Computed values

Q: What does HSE give for a Cd dopant on a W site (6-fold site) in pentatungsten trisilicide (C2/c) (1 of 20 replaced)?
A: The substitutional energy is 3.17 eV.

Task: estimate the r²SCAN result for an In dopant on a Si site in dihafnium silicide (I4/mcm) (1 of 8 replaced).
Answer: substitutional energy 2.40 eV

Q: What does DFT-LDA give for a Ga dopant on a Pb site (site 2 of 4) in Cd2Pb4Se3Te3 (Cm) (1 of 12 replaced)?
A: The substitutional energy is 0.59 eV.

Q: What does GGA-PBEsol give for a S dopant on a N site (4-fold site) in Li3H3N2 (Pm) (1 of 8 replaced) (remark: doubtful)?
A: The substitutional energy is -0.65 eV.

Task: estimate the GGA-PBEsol result for an As dopant on a S site (site 2 of 3) in Ag2GeSbS4 (Pmn2_1) (1 of 16 replaced) (remark: doubtful: the cells may differ in a second way, such as a distortion that only some of them made, so their differences needn't come from the stated change).
Answer: substitutional energy 0.77 eV

Q: What does HSE give for Cl substituting for C in Ti3AlC (R-3m) (1 in 7)?
A: The substitutional energy is 3.16 eV.

Task: estimate the GGA-PBEsol result for Hf substituting for Ti (5-fold site) in Ti3SiO8 (Cm) (1 in 9) (remark: doubtful: the cell isn't fully relaxed).
Answer: substitutional energy -0.32 eV

Task: estimate the r²SCAN+D3(BJ) result for a Ge dopant on a Ga site in gallium vanadate (Cmcm) (1 of 6 replaced).
Answer: substitutional energy 2.13 eV

Task: estimate the SevenNet-l3i5 (machine-learned potential) result for Ga substituting for Sc (site 2 of 2) in Sc2S3 (Fddd) (1 in 16).
Answer: substitutional energy 4.04 eV

Q: What does r²SCAN+D3(BJ)-ATM give for Si substituting for Al in RuCu3Al4 (P4/mmm) (1 in 16)?
A: The substitutional energy is 0.81 eV.

Task: estimate the HSE result for a Li dopant on a Cd site (next to 4 Se) in Cd4MgS3Se2 (Cm) (1 of 12 replaced) (remark: doubtful: it includes the strain energy of another functional's geometry).
Answer: substitutional energy 0.51 eV

Task: estimate the r²SCAN result for a Ba dopant on a K site in Mg2KRbH6 (P4/mmm) (1 of 4 replaced).
Answer: substitutional energy 0.05 eV

Task: estimate the r²SCAN+D3(BJ) result for a Mg dopant on a Ta site (13-fold site) in Ta2Se (P4/nmm) (1 of 16 replaced).
Answer: substitutional energy -0.26 eV

Task: estimate the PET-OMat-S (machine-learned potential) result for Zn substituting for Ru in RuB2 (Pmmn) (1 in 8).
Answer: substitutional energy 3.30 eV

Q: What does HSE06+D3(BJ) give for an In dopant on a Ge site (next to 1 Ge and 3 P) in Ge3AsP2 (C2/m) (1 of 18 replaced) (remark: doubtful: it includes the strain energy of another functional's geometry)?
A: The substitutional energy is 0.36 eV.

Q: What does r²SCAN+D3(BJ)-ATM give for a vanadium dopant on a Zn site in wurtzite-stannite copper zinc germanium sulfide (Pmn2_1) (1 of 4 replaced)?
A: The substitutional energy is 0.33 eV.

Q: What does r²SCAN give for Br substituting for Te (next to 3 Hg and 1 Zn) in Hg2Zn2S3Te (Pm) (1 in 4)?
A: The substitutional energy is -0.47 eV.

Q: What does SOGGA11 give for Pd substituting for Ru in RuRh4Al5 (P4/mmm) (1 in 4) (remark: doubtful: it includes the strain energy of another functional's geometry)?
A: The substitutional energy is -0.45 eV.

Task: estimate the r²SCAN result for Cd substituting for Al (next to 6 Al, 2 Fe and 4 La) in LaFeAl4 (Pmma) (1 in 16).
Answer: substitutional energy 0.81 eV

Q: What does MS-PBEl give for a Mn dopant on a Co site in CoIrLaSi2 (I-4m2) (1 of 5 replaced) (remark: doubtful: it includes the strain energy of another functional's geometry)?
A: The substitutional energy is 0.50 eV.

Task: estimate the HSE result for a Cd dopant on a Sc site in GaInScN3 (Cc) (1 of 6 replaced).
Answer: substitutional energy 6.42 eV

Q: What does HSE give for Se substituting for Si in Zn2SiO4 (I-42d) (1 in 6) (remark: doubtful: it includes the strain energy of another functional's geometry)?
A: The substitutional energy is 9.51 eV.

Task: estimate the DFT-LDA result for a Si dopant on a N site (site 2 of 5) in Ga2In3N5 (Cm) (1 of 15 replaced) (remark: doubtful: it includes the strain energy of another functional's geometry).
Answer: substitutional energy 4.12 eV

Task: estimate the r²SCAN result for a Rb dopant on a K site in ThNa2K2O4 (C2/m) (1 of 6 replaced).
Answer: substitutional energy 0.15 eV

Task: estimate the optPBE-vdW result for Au substituting for Cu (next to 8 Cu and 4 Rh) in Rh2Cu5 (P-1) (1 in 20) (remark: doubtful: it includes the strain energy of another functional's geometry).
Answer: substitutional energy 0.13 eV

Task: estimate the MACE-MPA-0 (machine-learned potential) result for a Ni dopant on a Cu site in SnCuBa (P-6m2) (1 of 8 replaced).
Answer: substitutional energy 0.03 eV

Q: What does rVV10 give for Br substituting for O (site 1 of 3) in SO3 (P21/c) (1 in 24)?
A: The substitutional energy is 2.15 eV.

Task: estimate the GGA-PBEsol result for a Si dopant on a Ga site in Ga2Cu9Sc (R-3m) (1 of 8 replaced).
Answer: substitutional energy 0.44 eV

Task: estimate the rVV10 result for a P dopant on a S site (site 2 of 2) in Sn4TiS2Se8 (P3m1) (1 of 6 replaced).
Answer: substitutional energy 1.65 eV

Task: estimate the HSE result for Co substituting for Fe in TiFeO4 (I-4m2) (1 in 5).
Answer: substitutional energy 1.39 eV

Task: estimate the TM result for a Mn dopant on a Ta site (site 2 of 3) in RhTa5 (P4/mmm) (1 of 20 replaced) (remark: doubtful: it includes the strain energy of another functional's geometry).
Answer: substitutional energy 0.64 eV

Q: What does MACE-MPA-0 (machine-learned potential) give for a P dopant on a N site (next to 4 Al) in Al3Sc2N5 (Imm2) (1 of 25 replaced)?
A: The substitutional energy is 2.41 eV.